Computed values

## amorphous AlF3, reaction Al(acac)* + F* + Sn(acac)2(g) → Al(acac)2* + SnF(acac)(g) at a top Al atom (originally bonded to 5 F), 1.39 nm² supercell
RPBE//r2SCAN+rVV10 results
remark: not checked against measurements; crowded by its periodic images; one site of one small amorphous model
reaction energy of the ligand's uptake: 0.07 eV

## bare bixbyite In2O3(111), reaction In(OCH3)2* + CH3OH(g) → In(OCH3)3* + H* (on O) at a top In atom (originally bonded to 5 O), 1.78 nm² cell
RPBE//r2SCAN+rVV10 results
remark: not checked against measurements; a state may be metastable
reaction energy of the ligand's uptake: 0.22 eV

## (100) surface of HfF4, reaction Hf* + F* + SiH4(g) → HfH* + SiH3F(g) at a top Hf atom (originally bonded to 6 F), 1.52 nm² supercell
RPBE//r2SCAN+rVV10 results
remark: not checked against measurements
reaction energy of the ligand's uptake: 0.97 eV

## (100) surface of HfF4, reaction Hf(OCH3)* + F* + CH3OH(g) → Hf(OCH3)2* + HF(g) at a top Hf atom (originally bonded to 6 F), 1.52 nm² supercell
r2SCAN+rVV10 results
remark: not checked against measurements; a state may be metastable
reaction energy of the ligand's uptake: 0.24 eV

## chlorinated (-111)-oriented slab of monoclinic HfO2 with 9.2 × 10¹⁴ chlorine atoms per cm², reaction Hf* + PEt3(g) → Hf(PEt3)* at a top Hf atom (originally bonded to 4 O and 3 Cl), 1.31 nm² supercell
ωB97M-V//r2SCAN+rVV10 results
remark: not checked against measurements; a state may be metastable; includes the strain of a crowded layer; may include a rearrangement of the surface
reaction energy of the ligand's uptake: -1.50 eV

## bare (0001) face of alpha-phase Al2O3, reaction Al* + CH3COOH(g) → Al(CH3COO)* + H* (on O) at a top Al atom (originally bonded to 3 O), 1.37 nm² supercell
rev-vdW-DF2//r2SCAN+rVV10 results
remark: not checked against measurements
reaction energy of the ligand's uptake: -2.18 eV

## amorphous ZrF4, reaction Zr(acac)* + F* + Sn(acac)2(g) → Zr(acac)2* + SnF(acac)(g) at a top Zr atom (originally bonded to 6 F), 1.39 nm² supercell
ωB97M-V//r2SCAN+rVV10 results
remark: not checked against measurements; a state may be metastable; crowded by its periodic images; one site of one small amorphous model
reaction energy of the ligand's uptake: -0.78 eV

## clean SnO2(110) (rutile), reaction Sn* + Hhfac(g) → Sn(hfac)* + H* (on O) at a top Sn atom (originally bonded to 5 O), 1.29 nm² supercell
ωB97M-V//r2SCAN+rVV10 results
remark: not checked against measurements; sensitive to the slab's thickness
reaction energy of the ligand's uptake: -3.42 eV

## (111) surface of CdF2, reaction Cd* + F* + Hhfac(g) → Cd(hfac)* + HF(g) at a top Cd atom (originally bonded to 7 F), 1.50 nm² supercell
ωB97M-V//r2SCAN+rVV10 results
remark: not checked against measurements
reaction energy of the ligand's uptake: -0.09 eV